Task: estimate the DFT-HSE06 result for FeCoPtNi (11-20) in R3m (3.9 Å film) (remark: doubtful: the k-mesh, or the interpolation on it, may be too coarse).
Answer: work function φ 4.48 eV

Task: estimate the v2-sregTM result for a (100)-oriented film of Zr2Nb (about 8 Å thick).
Answer: near-Fermi-level density of states (DOS, window half-width ≈ 0.2 eV) 1.385 states/eV per atom

Task: estimate the DFT-PBEsol result for a neutral rhenium-on-scandium antisite defect (Re_Sc) (next to 12 Re, 1 Sc and 3 U) in Sc3URe8 in P3m1 (36-atom cell).
Answer: mean outward relaxation of the nearest neighbours around the defect -0.035 Å and maximum displacement of a host atom from its unrelaxed position 0.146 Å

Q: What does DFT-HSE06 give for ordered InP0.6As0.4 (100) in C2 (18.8 Å film)?
A: The EA is 3.37 eV.

Q: What does HSE12 give for the (100) surface of Zr3Nb2N5 in C2/m (13.8 Å film)?
A: The computed VBM–CBM gap is 0.00 eV.

In experiments on undoped Zn2TiO4 (cubic inverse spinel, Fd-3m), the optical gap is 3.44 eV (direct Tauc plot, phase assigned within multiphase powder, diffuse reflectance Tauc plot).
Q: What does DFT (LDA) give for Se substituting for O (next to 1 Ti and 3 Zn) in Zn2TiO4 in P4322 (1 in 16)?
A: The computed largest gap near E_F is 1.455 eV and the computed occupied-unoccupied gap is 1.455 eV.

Q: What does HSE12 give for MgY2O4 in Imma?
A: The computed largest gap near E_F is 5.682 eV and the computed occupied-unoccupied gap is 5.682 eV.

Task: estimate the DFT-r2SCAN result for the (001) surface of SrBiBS4 in C2/m (14.6 Å film).
Answer: ionisation energy 6.05 eV

Task: estimate the HSE03 result for RuWO5 in Pmma.
Answer: near-Fermi-level density of states (DOS, window half-width ≈ 0.4 eV) 0.199 states/eV per atom

Q: What does HSE12 give for MoMnGaC (11-20) in P-3m1 (4.4 Å film) (remark: doubtful)?
A: The work function φ is 4.10 eV.

Task: estimate the DFT-PBEsol result for RbF2 in I4/mmm.
Answer: cell volume per atom 18.5 Å3/atom

Task: estimate the DFT-r2SCAN result for Ca2MgPt4Al3 in P-4m2.
Answer: near-Fermi-level density of states (DOS, window half-width ≈ 0.4 eV) 0.414 states/eV per atom

Task: estimate the DFT-PBEsol result for Na2MnSnSe4 in I-4.
Answer: highest spin moment of any atom 4.112 Bohr magnetons

Task: estimate the r²SCAN+rVV10 result for NbMoSe2Te2 in Cm (remark: doubtful: it includes the strain energy of another functional's geometry).
Answer: ΔE_f -0.62 eV per atom

Q: What does DFT-PBEsol give for a neutral Sc vacancy (site 2 of 2) in Y2Sc4InN7 in R-3m (42-atom cell, from the pure elements) (remark: doubtful)?
A: The E_f is 9.61 eV.

Q: What does DFT-HSE06 give for zirconium at the lanthanum position (Zr_La) in MgLaCu2Al in I-4m2 (1 in 5)?
A: The near-Fermi-level density of states (DOS, window half-width ≈ 0.4 eV) is 0.570 states/eV per atom.

Q: What does OFR2 give for sulfur at the oxygen position (S_O) (next to 1 P) in serrabrancaite (H2MnPO5) (1 in 20) (remark: not the ground state; doubtful: it includes the strain energy of another functional's geometry)?
A: The substitution energy E_sub is 3.09 eV.

Task: estimate the r²SCAN+SOC result for HfNbN2 (110) in Pbcm (8.0 Å film).
Answer: work function φ 3.61 eV

Task: estimate the DFT-r2SCAN result for Ta3In in P4/mmm.
Answer: elastic constant C33 231.3 GPa, elastic constant C44 100.2 GPa, Poisson's ratio from the Hill-averaged bulk and shear moduli 0.290, longitudinal sound speed in the polycrystalline material 4.368 km s⁻¹, speed of sound (shear waves, polycrystal) 2.376 km s⁻¹ and Debye characteristic temperature from elastic data 297.3 K

Task: estimate the MACE-MPA-0 (machine-learned potential) result for Ti substituting for V (site 1 of 2) in VSb2Se4 in P-1 (1 in 4) (remark: doubtful: it includes the strain energy of another functional's geometry).
Answer: substitution energy E_sub -0.95 eV

Q: What does DD-r²SCANH give for neutral interstitial hydrogen (H_i) in Na2TlBiI6 in R3 (30-atom cell)?
A: The computed occupied-unoccupied gap is 2.186 eV, the total spin magnetic moment of the cell is 1 Bohr magnetons and the highest spin moment of any atom is 0.469 Bohr magnetons.

Q: What does DFT-r2SCAN give for ZnCdSn2O6 in R32?
A: The ΔE_f is -1.68 eV per atom.

Q: What does r²SCAN+SOC give for UTcC2 in Pnma?
A: The computed VBM–CBM gap is 0.00 eV.

Q: What does DFT-PBEsol give for a neutral Fe-on-Pt antisite (site 1 of 4) in Zr2FePt9 in P4/mmm (24-atom cell, from the pure elements) (remark: not the ground state)?
A: The E_f is 0.20 eV.